With r²SCAN, we obtain for the (100) facet of Bi3InS6 [P2_1/m] a surface energy of 0.11 J/m2.
With HISS, we obtain for cubic BaO3Sn [Pm-3m] a calculated band gap by HISS of 3.60 eV and a calculated excess of the least direct gap over the band gap by HISS of 0.41 eV. Measurements on it find a band gap of 3.0 eV.
With HSE, we obtain for AlCdSbTe [R3m] a calculated least direct gap of 1.70 eV.
Calculations on the (010) facet of Ge5Ir3La2 [Ibam] with RPBE (remark: on (010), O next to La, H to Ir and La) yield a barrier to splitting gaseous H2O in RPBE of 0.03 eV, a barrier to splitting adsorbed H2O in RPBE of 0.57 eV, a transition-state energy for splitting H2O in RPBE of 0.032 eV and an energy of H2O's fragments side by side in RPBE of -0.73 eV.
With r²SCAN with the RPA's correction, we obtain for a neutral aluminum vacancy (V_Al) in Al2LaZn2 [I4/mmm] an energy of a vacancy of Al with the RPA's correction of 2.13 eV.
With PBEsol, at the ground state's structure, we obtain for double perovskite Ba2LuO6Sb an estimated depth of Ce³⁺'s 5d level below the conduction band of -0.83 eV.
With r²SCAN, we obtain for Ga3La3Ni2 [C2/m] a volume of 22.3 Å³/atom.
Calculations on La2ZnO4 [Cmce] with HSE yield a calculated least direct gap of 3.12 eV.
With r²SCAN, we obtain for IrTiZn [P6_3/mmc] an energy of formation of -0.53 eV/atom.
With r²SCAN, we obtain for MgPd4Au4 [I4/mmm] an energy of formation of -0.30 eV/atom.
Calculations on Ga16MoO48Si15 [P312] with r²SCAN yield a bulk modulus of 154 GPa.
Calculations on the (010) facet of AlBBaO4 [C2] with r²SCAN yield a surface energy of 0.78 J/m2.